formula	symmetry	case	theory	remark	result
WCr$_{2}$	No. 227	point defect Ti$_\text{Cr}$, 1 out of 16	DFT-r2SCAN	-	N(E) within ~0.4 eV of E$_{F}$ 1.152 states/eV per atom
V$_{2}$SiN$_{2}$S$_{2}$	No. 187	(11-20) face, 4.5 Å slab	DFT-PBEsol	-	work function 5.75 eV
CsHF	No. 12	point defect O$_\text{F}$, 1 out of 8	DFT-HSE06	-	calculated widest DOS gap near the Fermi level E$_{F}$ 5.339 eV; calculated gap between the highest occupied and lowest unoccupied levels 0.441 eV; cell spin magnetic moment 1 μ_B; largest local magnetic moment (spin contribution) 0.024 μ_B
Co$_{3}$Al$_{4}$	No. 160	(11-20) face, 5.4 Å slab	WC	-	N(E) within ~0.2 eV of E$_{F}$ 0.854 states/eV per atom; spin polarization ratio near the Fermi energy -46.56 %; largest local magnetic moment (spin contribution) 1.538 μ_B
ZrAuAl	No. 216	-	N12	-	polycrystalline longitudinal elastic wave velocity v$_{l}$ 4.705 km s⁻¹; transverse wave speed c$_{T}$ in a polycrystalline solid 2.398 km s⁻¹; Debye temperature derived from elastic moduli 293.4 K
Hf6O	P-31m	neutral N interstitial, 28-atom cell	DFT-r2SCAN	-	maximum atomic displacement in the host lattice 0.033 Å
Ta$_{3}$Al$_{2}$C	No. 213	point defect In$_\text{Al}$, 1 out of 8	N12	-	substitution energy 1.23 eV
LaYGe$_{3}$	No. 63	(001) face, 6.0 Å slab	DFT-r2SCAN	-	work function 3.55 eV
B27-titanium monoboride	-	(110) face, 8.1 Å slab	DFT-r2SCAN	-	surface formation energy 3.27 J/m^2
ordered Zr$_{0.375}$Ti$_{0.625}$N	No. 166	point defect O$_\text{N}$ (site 1 of 4), with 12.5% oxygen	MS0	-	N(E) within ~0.4 eV of E$_{F}$ 0.393 states/eV per atom
monoclinic KNaCd2BiSb	Cm, monoclinic	-	OFR2	-	calculated E$_{gap}$ 0.00 eV
Sc$_{5}$ZrSb$_{6}$	No. 12	neutral point defect V$_\text{Sc}$ (site 3 of 3), 48-atom host supercell, chemical potentials taken from the elemental phases	PET-OMAD-S (machine-learned potential)	-	energy of formation 3.01 eV
diphosphorus trisulfide	No. 31	-	rVV10	-	volume per atom 25.0 A^3/atom
tetragonal calcium disilicide	-	-	DFT-PBEsol	-	N(E) within ~0.4 eV of E$_{F}$ 0.284 states/eV per atom
SrZn2As2	-	(100) film, about 8 Å thick (on the ordered crystal's own axes)	DFT-PBEsol	-	VBM depth below vacuum 3.74 eV
MgIn$_{7}$	No. 225	point defect Ca$_\text{Mg}$, 1 out of 4	AM05	doubtful: it includes the strain energy of another functional's geometry	substitution energy -1.13 eV
VNbO$_{4}$	No. 13	-	DFT-PBEsol	-	E$_{f}$ -2.55 eV per atom
Cs$_{5}$CuSb$_{2}$	No. 166	(11-20) face, 12.7 Å slab	DFT (LDA)	doubtful: it includes the strain energy of another functional's geometry	surface formation energy 0.33 J/m^2
Tl$_{2}$PdClBr$_{3}$	No. 38	(010) face, 20.2 Å slab	mBEEF	-	calculated E$_{gap}$ 1.61 eV
CuSeO4	C2/c	neutral He interstitial, 36-atom cell, from the pure elements	DFT (LDA)	doubtful: it includes the strain energy of another functional's geometry	energy of formation 0.11 eV
Ti$_{4}$Ru$_{5}$Ga	No. 123	point defect Si$_\text{Ga}$, 1 out of 4	HISS	-	N(E) within ~0.4 eV of E$_{F}$ 0.136 states/eV per atom
ordered Ba$_{0.5}$Sr$_{0.5}$WO$_{4}$	No. 119	(100) face, 3.9 Å slab	DFT-PBEsol	-	VBM depth below vacuum 7.11 eV
Ca$_{4}$InSb	No. 123	point defect Cd$_\text{Sb}$, 1 out of 4	DFT-r2SCAN	-	substitution energy 3.22 eV
NbAu$_{4}$Ag	No. 123	-	DFT-HSE06	-	N(E) within ~0.4 eV of E$_{F}$ 0.410 states/eV per atom
HfZr$_{2}$Cr$_{2}$N$_{5}$	No. 12	neutral point defect V$_\text{N}$ (next to 2 Cr, 1 Hf and 3 Zr), 30-atom host supercell, chemical potentials taken from the elemental phases	DFT-HSE06	doubtful: it includes the strain energy of another functional's geometry	energy of formation 2.85 eV
RuNi$_{2}$Cu	No. 187	-	PBEsol+SOC	-	calculated E$_{gap}$ 0.00 eV
Zr$_{2}$Ta$_{3}$Fe	No. 166	-	DFT-HSE06	doubtful: it includes the strain energy of another functional's geometry	E$_{f}$ 0.09 eV per atom
NbFeIrAl	No. 216	(110) face, 6.4 Å slab	HISS	doubtful: it includes the strain energy of another functional's geometry	surface formation energy 1.74 J/m^2
SrBiAs	No. 63	-	SG4	doubtful	N(E) within ~0.2 eV of E$_{F}$ 0.360 states/eV per atom
ZrInSeS	No. 160	-	DFT-PBEsol	-	N(E) within ~0.2 eV of E$_{F}$ 0.445 states/eV per atom; mean Fermi speed 4.590 10⁵ m/s; VRH shear modulus G 23.66 GPa; Hill-averaged Young's modulus 60.01 GPa; stiffness matrix element C11 100.9 GPa; stiffness matrix element C12 32.18 GPa
Sc$_{4}$Ru$_{3}$Fe	No. 139	(100) face, 4.5 Å slab	DFT-PBEsol	-	largest local magnetic moment (spin contribution) 2.450 μ_B
ZrGe$_{2}$Si$_{3}$N$_{8}$	No. 44	point defect As$_\text{N}$ (next to 1 Ge and 3 Si), 1 out of 16	DFT-HSE06	-	calculated widest DOS gap near the Fermi level E$_{F}$ 1.184 eV; calculated gap between the highest occupied and lowest unoccupied levels 1.184 eV